[PBEsol on r²SCAN+rVV10 geometries] a shorted capacitor of polar (Pca21) Hf0.5Zr0.5O2 (001) between V(111) electrodes, 8 cation planes thick, ordered alloy, bcc V strained to fit the film, abrupt single-domain model, polarization counted from cubic fluorite (remark: not checked against measurements; an electrode reconstructed): out-of-plane electric field in the film (negative when opposite to the polarization) = 1.2 MV/cm
[TASK on r²SCAN+rVV10 geometries] ferroelectric Pca2_1 Hf0.5Zr0.5O2(001) film sandwiched between W(110) electrodes under short-circuit conditions, 8 cation planes thick, ordered alloy, bcc W strained to fit the film, abrupt single-domain model, polarization counted from cubic fluorite, with 1/2 O added and 1/2 H added for each outermost cation at its top interface, polarized toward the top interface (remark: not checked against measurements): out-of-plane electric field in the film (negative when opposite to the polarization) = 1.0 MV/cm